Computed values

Task: estimate the DFT-LDA result for L12 Ni3Sn (space group Pm-3m) (-1.2% uniaxial strain along [001]).
Answer: mean carrier speed at the Fermi energy 1.464 10⁵ m/s

Task: estimate the DFT (PBEsol) result for LiAg3 (space group Pm-3m).
Answer: mean carrier speed at the Fermi energy 9.793 10⁵ m/s, Hill-averaged shear modulus GH 30.56 GPa, Hill Young's modulus EH 81.99 GPa, C11 108.3 GPa, C12 75.07 GPa and C44 45.89 GPa

Q: What does N12 give for iron monosilicide (FeSi) (space group Pm-3m) (remark: doubtful)?
A: The mean carrier speed at the Fermi energy is 1.835 10⁵ m/s.

Q: What does LAK give for Rh2CuAl (space group P2/m) (in the Ni2CuAl lattice) (remark: doubtful)?
A: The mean carrier speed at the Fermi energy is 5.337 10⁵ m/s.